Simulation summary

crystal & space group & system & theory & remark & result \\
\hline
NaHg6F12 & R-3 & - & r²SCAN & - & field gradient Vzz (Hg) 5.92 ×10²¹ V/m²; field gradient's asymmetry (Hg) 0.74 \\
amorphous Si₄₀N₄₀O₂₀ (at.%) & - & C_N defect & HSE & this method failed its lab check in oxides; a learned potential made the glass & standard deviation over sites of the transition level above valence band (+1/0) 0.54 eV; standard deviation over sites of the transition level above valence band (0/-1) 0.66 eV \\